DFT results

formula & symmetry & system & functional & remark & result \\
\hline
Tl2TeCl6 & Fm-3m & - & LDA & - & bulk modulus B 29 GPa \\
Si8C7Ge & Pm & - & PET-OMAD-S (machine-learned potential) & without LO-TO splitting & highest-frequency Γ mode without LO–TO splitting 857 cm⁻¹ \\
NbWS$_4$ & P$\bar{6}$m2, hexagonal & (0001) plane strained biaxially by +1% & LDA & - & average volume per atom 17.9 Å3/atom \\
Cd$_2$ZnSSe$_2$ & I$\bar{4}$m2, tetragonal & - & PBEsol0 & - & calculated direct band gap 2.253 eV \\
Y2CoSn8 & P4/mmm & - & PBE & - & average volume per atom 24.7 Å3/atom \\
NbW3S8 & P-6m2 & -2.4% biaxial strain in the (0001) plane & GFN1-xTB (tight binding) & doubtful: the average over energy may be far from the value at the Fermi level itself, and can even change the other way & DOS within ~0.4 eV of E$_F$ 0.271 states/eV per atom \\
NiMo & P4/mmm, tetragonal & at the lattice parameters of NiFe & PBE & - & calculated electronic band gap 0.00 eV \\
Ca$_5$ZnO$_6$ & P$\bar{6}$m2, hexagonal & - & PBE & - & hole eff. mass (directional harmonic avg.) 3.742 m_0 \\
NiAs-type RhBi & - & - & PBE & - & ρλ figure of merit for basal-plane transport 8.650 10⁻¹⁶ Ω m²; ρ × λ parallel to the c axis 11.10 10⁻¹⁶ Ω m² \\
Hf$_2$CN & Pm, monoclinic & - & r²SCAN & - & average volume per atom 12.0 Å3/atom \\
tungsten(IV) sulfide & - & sheet, at the lattice parameters of WSe$_2$ & HSE06 & - & IP 5.91 eV \\
ordered HgS$_{0.5}$Te$_{0.5}$ & P3m1, trigonal & - & PBE & doubtful & G$_{VRH}$ 11.83 GPa; VRH Young's modulus 32.34 GPa; C11 54.95 GPa; C12 34.63 GPa; C13 29.34 GPa; C33 69.68 GPa \\
LiCuGa$_2$S$_4$ & Fmm2, orthorhombic & - & PET-OMat-S (machine-learned potential) & - & configurational energy (I$\bar{4}$ ordering taken as zero) 10.77 meV/atom \\
Ti$_4$Al$_2$CN & P$\bar{3}$m1, trigonal & - & SevenNet-0 (machine-learned potential) & - & ΔE$_f$ -1.00 eV per atom \\
Ta3Mo3C4 & P3m1 & - & r²SCAN & - & DOS within ~0.4 eV of E$_F$ 0.450 states/eV per atom \\
Ga$_6$SbAs$_5$ & P3m1, trigonal & - & GFN1-xTB (tight binding) & - & G$_{VRH}$ 21.02 GPa; VRH Young's modulus 56.07 GPa; C11 81.83 GPa; C12 53.65 GPa; C13 29.15 GPa; C33 118.9 GPa \\